crystal, method, E_B [eV], log10 of the threshold voltage shift in mV, log₁₀ J_G (A cm⁻²), base-10 logarithm of the telegraph noise in µV
gate stack of 2 nm HfO2 on 1.6 nm SiO2 with isolated Zr dopants in the HfO2 and an interface dipole of +0.3 V, "r²SCAN (Freysoldt)", 0.000, -0.645, -4.62, 1.86